DFT results

Calculations on an O atom (bonded to 3 In and 1 Zn; 2.98 Å from the defect) at interstitial H (charge +1; as a hydroxyl; nearest metals Zn at 2.6 Å, Zn at 2.6 Å, Zn at 2.7 Å, In at 2.9 Å and Ga at 3.1 Å) in amorphous InGaZnO4 generated with a cooling rate of 270 K/ps with HSE06 on r2SCAN geometries (remark: such values missed their lab check; a learned potential made the glass) yield a quadrupole coupling C_Q of ¹⁷O of -3.03 MHz.